Calculated properties

At the r2SCAN level, CuNi3S8 (copper nickel sulfide) [R-3] shows an elastic stiffness C11 of 175 GPa, an elastic stiffness C12 of 51.3 GPa, an elastic stiffness C13 of 49.5 GPa, an elastic stiffness C33 of 179 GPa, an elastic stiffness C44 of 61.8 GPa and an elastic stiffness C14 of -0.5 GPa.
At the r2SCAN+rVV10 level, CH4EuNaO7P2 [P2_1/c] shows an energy above hull (E_hull) of 64 meV per atom, a cohesive energy (E_coh) of 4.90 eV atom⁻¹ and a calculated density of 3.67 g/cm³.
At the r2SCAN+rVV10 level, (C4H4N2)(C4H4O4) [P-1] shows an average Bader volume per C atom of 8.6 Å3, an average Bader volume per H atom of 4.5 Å3, an average Bader volume per O atom of 17.2 Å3 and an average Bader volume per N atom of 14.0 Å3.
According to HSE06, C14H10N4O6S [P-1] has a calculated energy band gap of 2.40 eV.